Computed values

r2SCAN gives polar orthorhombic (Pca21) ZrO2 with In on 6.25% of the cation sites and Nb on 6.25% of the cation sites (stress-free, one quasi-random Zr28In2Nb2O64 cell, single domain, axis 1 the long one and 3 along the polarization as counted from fluorite) (remark: not checked against measurements) an elastic stiffness C<sub>44</sub> of 83 GPa, an elastic stiffness C<sub>55</sub> of 77 GPa and an elastic stiffness C<sub>66</sub> of 115 GPa. r2SCAN+rVV10 predicts that polar Pca2₁ HfO<sub>2</sub> containing La on 6.25% of cation sites together with compensating O-site vacancies on 1.56% of O sites ((111)-oriented film, ε = -2% (biaxial), one Hf<sub>30</sub>La<sub>2</sub>O<sub>63</sub> special quasirandom structure, monodomain, x1 along the long cell axis, x3 along P referenced to fluorite) (remark: not checked against measurements) has an elastic stiffness C<sub>44</sub> of 96 GPa, an elastic stiffness C<sub>55</sub> of 87 GPa and an elastic stiffness C<sub>66</sub> of 123 GPa. PBEsol predicts that aluminum- and germanium-doped Pca2_1 Hf<sub>0.5</sub>Zr<sub>0.5</sub>O<sub>2</sub> with the two dopants on 6.25% and 3.12% of the cation sites respectively and 1.56% of the O sites vacant for charge compensation (fully relaxed, one Zr<sub>15</sub>Hf<sub>14</sub>Al<sub>2</sub>GeO<sub>63</sub> special quasirandom structure (SQS), single-domain, x_1 along the long axis and x_3 along P, with P referenced to fluorite) (remark: not checked against measurements) has an elastic stiffness C<sub>44</sub> of 67 GPa, an elastic stiffness C<sub>55</sub> of 43 GPa and an elastic stiffness C<sub>66</sub> of 91 GPa. LDA gives aluminum- and silicon-doped Pca2_1 ZrO<sub>2</sub> with the two dopants on 6.25% and 3.12% of the cation sites respectively and 1.56% of the O sites vacant for charge compensation (fully relaxed, one Zr<sub>29</sub>Al<sub>2</sub>SiO<sub>63</sub> special quasirandom structure (SQS), single-domain, x_1 along the long axis and x_3 along P, with P referenced to fluorite) (remark: not checked against measurements; the polar phase is strongly distorted) an elastic stiffness C<sub>44</sub> of 68 GPa, an elastic stiffness C<sub>55</sub> of 38 GPa and an elastic stiffness C<sub>66</sub> of 79 GPa. r2SCAN gives polar Pca2₁ ZrO<sub>2</sub> containing Ca on 3.12% of cation sites together with compensating O-site vacancies on 1.56% of O sites ((001)-oriented film, ε = +2% (biaxial), one Zr<sub>31</sub>CaO<sub>63</sub> special quasirandom structure, monodomain, x1 along the long cell axis, x3 along P referenced to fluorite) (remark: not checked against measurements) an elastic stiffness C<sub>44</sub> of 74 GPa, an elastic stiffness C<sub>55</sub> of 51 GPa and an elastic stiffness C<sub>66</sub> of 85 GPa. r2SCAN+rVV10 gives polar orthorhombic (Pca21) HfO2 with Ta on 12.5% of the cation sites and N on 6.25% of the anion sites (stress-free, one quasi-random Hf28Ta4O60N4 cell, single domain, axis 1 the long one and 3 along the polarization as counted from fluorite) (remark: not checked against measurements) an elastic stiffness C<sub>44</sub> of 98 GPa, an elastic stiffness C<sub>55</sub> of 99 GPa and an elastic stiffness C<sub>66</sub> of 141 GPa. r2SCAN+rVV10 gives Gd,Nb-codoped polar orthorhombic Hf<sub>0.5</sub>Zr<sub>0.5</sub>O<sub>2</sub> (Pca2₁) with 12.5% Gd and 12.5% Nb on the cation sites (fully relaxed, one Hf<sub>12</sub>Zr<sub>12</sub>Gd<sub>4</sub>Nb<sub>4</sub>O<sub>64</sub> special quasirandom structure (SQS), single-domain, x_1 along the long axis and x_3 along P, with P referenced to fluorite) (remark: not checked against measurements) an elastic stiffness C<sub>44</sub> of 84 GPa, an elastic stiffness C<sub>55</sub> of 80 GPa and an elastic stiffness C<sub>66</sub> of 119 GPa. PBEsol gives polar orthorhombic (Pca21) Hf0.5Zr0.5O2 with Ca on 6.25% of the cation sites and compensating vacancies on 3.12% of the O sites ((001) film at +2% biaxial strain, one quasi-random Hf15Zr15Ca2O62 cell, single domain, axis 1 the long one and 3 along the polarization as counted from fluorite) (remark: not checked against measurements) an elastic stiffness C<sub>44</sub> of 74 GPa, an elastic stiffness C<sub>55</sub> of 58 GPa and an elastic stiffness C<sub>66</sub> of 84 GPa. PBEsol predicts that ZrO<sub>2</sub> in space group Pca2₁ (No. 29) (single-domain (011) epitaxial film at +2% in-plane biaxial strain, 1 ∥ long axis, 3 ∥ polarization defined relative to the fluorite phase) (remark: not checked against measurements) has an elastic stiffness C<sub>44</sub> of 79 GPa, an elastic stiffness C<sub>55</sub> of 67 GPa and an elastic stiffness C<sub>66</sub> of 106 GPa. r2SCAN gives La,F-codoped polar orthorhombic ZrO<sub>2</sub> (Pca2₁) with La on 6.25% of cation sites and F on 3.12% of anion sites (fully relaxed, one Zr<sub>30</sub>La<sub>2</sub>O<sub>62</sub>F<sub>2</sub> special quasirandom structure (SQS), single-domain, x_1 along the long axis and x_3 along P, with P referenced to fluorite) (remark: not checked against measurements) an elastic stiffness C<sub>44</sub> of 79 GPa, an elastic stiffness C<sub>55</sub> of 71 GPa and an elastic stiffness C<sub>66</sub> of 105 GPa. PBEsol gives polar o-ZrO<sub>2</sub> with 6.25% of the cations replaced by C (fully relaxed, one Zr<sub>30</sub>C<sub>2</sub>O<sub>64</sub> special quasirandom structure (SQS), single-domain, x_1 along the long axis and x_3 along P, with P referenced to fluorite) (remark: not checked against measurements) an elastic stiffness C<sub>44</sub> of 69 GPa, an elastic stiffness C<sub>55</sub> of 69 GPa and an elastic stiffness C<sub>66</sub> of 97 GPa. PBEsol gives polar Pca2₁ HfO<sub>2</sub> containing Ni on 9.38% of cation sites together with compensating O-site vacancies on 4.69% of O sites (fully relaxed, one Hf<sub>29</sub>Ni<sub>3</sub>O<sub>61</sub> special quasirandom structure (SQS), single-domain, x_1 along the long axis and x_3 along P, with P referenced to fluorite) (remark: not checked against measurements; the gap is narrow, which makes responses unsure) an elastic stiffness C<sub>44</sub> of 64 GPa, an elastic stiffness C<sub>55</sub> of 71 GPa and an elastic stiffness C<sub>66</sub> of 88 GPa. PBEsol predicts that polar o-Hf<sub>0.5</sub>Zr<sub>0.5</sub>O<sub>2</sub> with 12.5% of the cations replaced by Ce ((001)-oriented film, ε = -2% (biaxial), one Hf<sub>14</sub>Zr<sub>14</sub>Ce<sub>4</sub>O<sub>64</sub> special quasirandom structure, monodomain, x1 along the long cell axis, x3 along P referenced to fluorite) (remark: not checked against measurements) has an elastic stiffness C<sub>44</sub> of 83 GPa, an elastic stiffness C<sub>55</sub> of 86 GPa and an elastic stiffness C<sub>66</sub> of 127 GPa. HSE06 predicts that ZrO<sub>2</sub> in the polar orthorhombic Pca2_1 structure with La replacing 6.25% of the cations and O vacancies on 1.56% (compensating) and 3.12% (uncompensated) of the O sites (fully relaxed, one Zr<sub>30</sub>La<sub>2</sub>O<sub>61</sub> special quasirandom structure (SQS), single-domain, x_1 along the long axis and x_3 along P, with P referenced to fluorite) (remark: not checked against measurements) has an elastic stiffness C<sub>44</sub> of 83 GPa, an elastic stiffness C<sub>55</sub> of 69 GPa and an elastic stiffness C<sub>66</sub> of 102 GPa. LDA gives polar Pca2₁ Hf<sub>0.5</sub>Zr<sub>0.5</sub>O<sub>2</sub> containing Sr on 6.25% of cation sites together with compensating O-site vacancies on 3.12% of O sites ((111)-oriented film, ε = +2% (biaxial), one Hf<sub>15</sub>Zr<sub>15</sub>Sr<sub>2</sub>O<sub>62</sub> special quasirandom structure, monodomain, x1 along the long cell axis, x3 along P referenced to fluorite) (remark: not checked against measurements) an elastic stiffness C<sub>44</sub> of 71 GPa, an elastic stiffness C<sub>55</sub> of 57 GPa and an elastic stiffness C<sub>66</sub> of 74 GPa. r2SCAN predicts that polar o-Hf<sub>0.5</sub>Zr<sub>0.5</sub>O<sub>2</sub> with 9.38% of the cations replaced by Ti (fully relaxed, one Zr<sub>15</sub>Hf<sub>14</sub>Ti<sub>3</sub>O<sub>64</sub> special quasirandom structure (SQS), single-domain, x_1 along the long axis and x_3 along P, with P referenced to fluorite) (remark: not checked against measurements) has an elastic stiffness C<sub>44</sub> of 84 GPa, an elastic stiffness C<sub>55</sub> of 68 GPa and an elastic stiffness C<sub>66</sub> of 114 GPa.